Computed values

Calculations on NbRuPd (P63/mmc) with vdW-DF-cx yield a mean atomic volume of 15.3 Å³ per atom.
With GGA-PBEsol, we obtain for Zr3Ir6Fe2Co (C2/m) an E_f of -0.51 eV/atom.
With r²SCAN+D3(BJ), we obtain for orthorhombic LuScTe2BrCl (Pmm2) (-1.5% equibiaxial strain in (001)) (remark: without LO-TO splitting) a highest optical phonon frequency at Γ of 282 cm^-1.
With GGA-PBEsol, we obtain for monoclinic InAl3Ga2N6 (Cm) (-3% equibiaxial strain in (001)) a calculated Eg of 2.51 eV.
Calculations on V4Rh (C2/m) with r²SCAN yield an E_f of -0.25 eV/atom.
Calculations on cubic HfRh2Zn (Fm-3m) with r²SCAN+D3(BJ)+SOC yield an E_f of -0.91 eV/atom.
Calculations on orthorhombic Li2CaI4 (Cmmm) with optB88-vdW yield an E_f of -1.75 eV/atom.
With rVV10, we obtain for orthorhombic ordered TlOCl0.5I0.5 (Pmm2) an E_f of -0.75 eV/atom.
With r²SCAN+D3(BJ), we obtain for monoclinic Bi3SbS4F4 (Pm) (remark: doubtful) an orientationally averaged effective hole mass (harmonic average) of 1.493 mₑ.
With GGA-PBEsol, we obtain for hexagonal Sc3NiGa3Ge2 (P-62m) a lowest Γ-point phonon frequency excluding acoustic modes (imaginary reported as negative) of 117.6 cm^-1, a phonon-limited in-plane resistivity ρab at 300 K of 32.77 μΩ cm, a phonon resistivity ρph parallel to c at T = 300 K of 49.76 μΩ cm, an EPC constant λ of 0.342 and an average distance an electron travels between collisions at 300 K of 5.753 nm.
With HSE, we obtain for CMn2 (P-3m1) (on the lattice of CV2) a magnetization M of 1.94 μ_B/atom.
Calculations on trigonal Hf2SnPtSe8 (P3m1) with MACE-MPA-0 (machine-learned potential) (remark: doubtful: it includes the strain energy of another functional's geometry) yield an E_f of -0.85 eV/atom.
Calculations on orthorhombic SbO2At (Cmcm) with HSE06+D3(BJ) yield a calculated Eg of 0.00 eV.
With HSE03, we obtain for trigonal ordered Mg0.25Cd0.75S0.75Se0.25 (P3m1) a calculated minimum direct band gap of 1.816 eV.
With r²SCAN+D3(BJ)-ATM, we obtain for tetradymite-type Hf2PTe2 a mean atomic volume of 24.9 Å³ per atom.
Calculations on monoclinic Mg2S3O (P2_1) with DFT-LDA yield a mean atomic volume of 15.6 Å³ per atom.